KBiHf2O6 (space group Amm2), +0.75% biaxial strain in the (100) plane | DFT-PBEsol (remark: doubtful) | electron effective mass: 1.11 m_0
Pt5Ni3 (space group #35) | MEAM (force field) | frequency of the lowest Γ-point optical mode (negative values denote imaginary frequencies): 93.03 cm^-1